First-principles data

With r2SCAN, we obtain for tetragonal FeCo4 (I4/m) a fractional change in magnetic moment per fractional change in volume of 0.43 and a B of 201 GPa.
Calculations on orthorhombic LiBaPuS3 (Cmcm) with r2SCAN shifted to the HSE06 gap yield an index of refraction along a at a wavelength of 589 nm of 2.76, a refractive index along the b axis at 589 nm of 2.30 and a refractive index along the c axis at 589 nm of 2.40.
Calculations on orthorhombic Y3GaO6 (Cmc21) with r2SCAN yield a 2p-projected electron count per O site in the occupied bands of 4.9 and a band center ε_2p − E_VBM of occupied O states of -1.72 eV.
Calculations on triclinic Cr2Ti6O15 (P-1) with r2SCAN+U yield a V/N of 10.4 Å³ per atom.
With r2SCAN+rVV10, we obtain for monoclinic Tl2Ca2US6 (C2/m) an EFG V_zz (Tl) of -6.07 ×10²¹ V/m², an EFG asymmetry (Tl) of 0.09, an EFG V_zz (Ca) of 1.02 ×10²¹ V/m², an EFG asymmetry (Ca) of 0.01, an absolute value of the nuclear quadrupole coupling constant of calcium of 1.01 MHz and a highest Ca NQR frequency of 0.215 MHz.
With r2SCAN shifted to the HSE06 gap, we obtain for orthorhombic Cu2GeS3 (Fdd2) an index of refraction along a at a wavelength of 589 nm of 3.37, a refractive index along the b axis at 589 nm of 3.68 and a refractive index along the c axis at 589 nm of 3.44.
With r2SCAN, we obtain for orthorhombic Sc6SbS4 (Cmcm) an optical absorption per unit volume of a small spherical particle in water between 400 and 700 nm of 35 μm²/μm³ and an optical absorption per unit volume of a small spherical particle in water between 700 and 1350 nm of 6.4 μm²/μm³.
With r2SCAN, we obtain for PbCr5S8 (C2/m) a density of states at the Fermi energy of 0.22 per eV per atom.
Calculations on monoclinic Li3Pm2ErSe6 (C2/m) with r2SCAN yield a hole effective mass perpendicular to the ab plane of 0.34 m_0, a m_h* (∥ b) of 1.9 m_0 and an a-axis hole mass m_h,a of 1.9 m_0.
With r2SCAN, we obtain for orthorhombic Ta2Rh5Pt (Pbam) a shortest Ta–Rh bond length of 2.70 Å, a nearest-neighbour Rh–Rh distance of 2.73 Å and a shortest Rh–Pt bond length of 2.74 Å.
With HSE06, we obtain for triclinic MnAsO2 (P-1) a highest Mn on-site moment magnitude within atom-centered spheres of 3.41 μ_B.
Calculations on MgVO3 (Pnma) with r2SCAN+U shifted to the HSE06 gap yield a computed onset–gap separation (E_onset − E_gap) of 0.09 eV, an E_onset (direct absorption, α = 10/μm) of 2.75 eV, an absorption coefficient at 589 nm from direct transitions of 2.4 per μm and a photovoltaic efficiency limit of a 0.5 μm film from direct optical transitions of 20.4 %.
Calculations on Rh2VGe (Pmmn) with r2SCAN yield a magnetization M of 0.00 Bohr magnetons per atom.
With r2SCAN, we obtain for tetragonal Ca2Pt4GaSi3 (P-4m2) a reflectance at 450 nm of 50 %, a reflectance at 550 nm of 61 %, a reflectance at 633 nm of 65 % and a reflectance at 650 nm of 66 %.
Calculations on YbMnSi (Pnma) with r2SCAN yield an EFG V_zz (Mn) of 1.50 ×10²¹ V/m², an EFG asymmetry (Mn) of 0.95, an absolute value of the nuclear quadrupole coupling constant of manganese of 12.0 MHz, a highest Mn NQR frequency of 3.19 MHz, an EFG V_zz (Si) of 1.37 ×10²¹ V/m² and an EFG asymmetry (Si) of 0.46.
Calculations on MgHf2N3 (Pnma) with r2SCAN yield a Hf 5d PDOS at E_F (states/eV/Hf atom) of 0.34 and a N 2p PDOS at E_F (states/eV/N atom) of 0.059.
Calculations on Tl2CdF8 (C2/m) with r2SCAN shifted to the HSE06 gap yield an index of refraction at 589 nm for light polarized 35° from the c-axis of 1.62, a refractive index along the b axis at 589 nm of 1.63 and a n(589 nm) at 21° from the a axis of 1.71.
With r2SCAN, we obtain for monoclinic La2NiSi (P21/m) a modulus of rigidity (G) of 14.7 GPa, a Young's modulus of elasticity of 40.1 GPa, a lateral contraction ratio ν of 0.36, a mass density of 6.03 g/cc, a B of 47.4 GPa and a universal anisotropic index of 2.5.
Calculations on Ni6Pt12Cu (R-3) with r2SCAN yield an absolute value of the nuclear quadrupole coupling constant of copper of 4.53 MHz and a highest Cu NQR frequency of 2.26 MHz.
With r2SCAN, we obtain for monoclinic Cs2K2B10O17 (C2/c) a splitting of the top two valence bands of 0.02 eV.
Calculations on Ag8AlSn2 (P-1) with r2SCAN yield an elastic stiffness C24 of -5.7 GPa, an elastic stiffness C25 of 1.5 GPa, an elastic stiffness C26 of 2.0 GPa, an elastic stiffness C34 of 5.2 GPa, an elastic stiffness C35 of -3.7 GPa and an elastic stiffness C36 of 7.6 GPa.
Calculations on rhombohedral Tl3Y3NpSe8 (R-3m) with HSE06 yield a computed bandgap energy of 1.32 eV.
With r2SCAN, we obtain for monoclinic Ca2Ni2Ga (C2/c) a λ_dip (reflectance) of 420 nm and a R at the reflectance dip of 48 %.
With r2SCAN, we obtain for orthorhombic BaSrInGa (Amm2) an ε_2^inter(3 eV) of 6.8 and an ε_2^inter(5 eV) of 4.5.